PBEsol gives a Cd atom occupying a Sn lattice site (next to 4 In, 6 Mg and 2 Sn) in triclinic Sn₃In₂Mg₃ in P-1 (substitution level 1/12) a unit cell dimension a of 4.295 Å, a length of lattice vector b of 4.489 Å, a cell parameter along the c axis of 10.33 Å, an average distance from the impurity site to the 12 nearest atoms of 3.194 Å and a change in cell volume per atom of -0.582 %. HSE06 gives a Hg atom occupying an Ag lattice site in orthorhombic AgCs₄I₃ in Cmmm (substitution level 1/4) a unit cell dimension a of 11.06 Å, a length of lattice vector b of 15.62 Å, a cell parameter along the c axis of 5.570 Å, an average distance from the impurity site to the 6 nearest atoms of 4.024 Å and a change in cell volume per atom of 0.483 %. In the lab, UNaCs2Cl6 (Fm-3m) shows a = 10.935 Å. PBEsol gives elpasolite UNaCs₂Cl₆ a unit cell dimension a of 10.85 Å. r2SCAN+D3(BJ) predicts that F substituting for Cl in ZrI2Cl in Amm2 (25% F) has a unit cell dimension a of 6.305 Å, a length of lattice vector b of 12.53 Å, a cell parameter along the c axis of 7.386 Å, an average distance from the impurity site to the 2 nearest atoms of 2.148 Å and a change in cell volume per atom of 0.648 %. r2SCAN+D3(BJ) predicts that Te substituting for Se (site 1 of 5) in Sn3GeS3Se5 in Pm (1 in 10) has a unit cell dimension a of 6.445 Å, a length of lattice vector b of 3.734 Å, a cell parameter along the c axis of 12.38 Å, an average distance from the impurity site to the 3 nearest atoms of 2.854 Å and a change in cell volume per atom of 2.104 %. r²SCAN gives a Ge atom occupying an Al lattice site in tetragonal AlAgSiO₄ in I-4 (substitution level 1/5) a unit cell dimension a of 5.039 Å, a cell parameter along the c axis of 7.622 Å, an average distance from the impurity site to the 4 nearest atoms of 1.765 Å and a change in cell volume per atom of 1.960 %. r²SCAN gives a Sb atom occupying a Ge lattice site in monoclinic Ba₂GeP₂ in P2₁/c (substitution level 1/8) a unit cell dimension a of 8.621 Å, a length of lattice vector b of 9.636 Å, a cell parameter along the c axis of 7.566 Å, an average distance from the impurity site to the 3 nearest atoms of 2.578 Å and a change in cell volume per atom of 0.833 %. PBEsol predicts that SrCaU2O8 in P2/m has a unit cell dimension a of 6.449 Å, a length of lattice vector b of 3.861 Å and a cell parameter along the c axis of 6.693 Å.